When A15 V<sub>3</sub>Ga (+3% biaxial strain in the (001) plane) is calculated with DFT-HSE06, the lowest zone-center optical phonon frequency (negative if imaginary) is 21.14 1/cm.